DFT results

[PBEsol] CsSrF₃ (cesium strontium fluoride) [P4/mbm, #127], neutral Cs self-interstitial, 30-site supercell (remark: doubtful): net spin moment of the cell = 0.333 μB, largest spin moment on one atom = 0.032 μB
[HSE06] Al₇Cr [Fm-3m, #225], neutral Al vacancy defect (next to 10 Al and 2 Cr), 32-site supercell (remark: doubtful): net spin moment of the cell = 15.06 μB
[r²SCAN+rVV10] ilmenite-type calcium stannate, Mo incorporated on the Sn sublattice, 1/6 substitution: net spin moment of the cell = 2 μB, largest spin moment on one atom = 1.244 μB
[rev-vdW-DF2] BaCu₂GeS₄ [P3₁21, #152], neutral Cu vacancy defect, 24-site supercell (remark: doubtful): net spin moment of the cell = 0.276 μB, largest spin moment on one atom = 0.044 μB
[PBEsol] Al₃InMg₂O₈ [C2/m, #12], Co incorporated on the Al sublattice (4-fold site), 1/6 substitution: net spin moment of the cell = 4.001 μB, largest spin moment on one atom = 2.848 μB
[LDA] Br₄CdMn [R-3m, #166], Fe incorporated on the Mn sublattice, 1/4 substitution: net spin moment of the cell = 19 μB, largest spin moment on one atom = 4.327 μB
[optB88-vdW] LuAlO₃ (LuAP) [Imma, #74], neutral Lu vacancy defect, 40-site supercell: net spin moment of the cell = 3 μB, largest spin moment on one atom = 0.536 μB
[HSE06] K₄Ru₂OCl₁₀ (potassium μ-oxo-bis(pentachlororuthenate(IV))) [I4/mmm, #139], Ca incorporated on the K sublattice (12-fold site), with 12.5% calcium: net spin moment of the cell = 1 μB, largest spin moment on one atom = 1.029 μB